First-principles data

1. AgK3Se2O8 (P-3m1): PBE max. Γ phonon freq. (computed cell) 865.8 cm^-1
2. defect chalcopyrite cadmium gallium telluride (I-4): LDA max. Γ phonon freq. (computed cell) 220.8 cm^-1
3. Sb4Se3STe2 (Pm): r2SCAN+rVV10 max. Γ phonon freq. (computed cell) 252.7 cm^-1, formation energy referenced to the R-3m phases of Sb2Se2Te and Sb2S2Te -2.445 meV per atom
4. Zr2GeSi3N8 (Pm): MACE-MPA-0 (machine-learned potential) max. Γ phonon freq. (computed cell) 757.9 cm^-1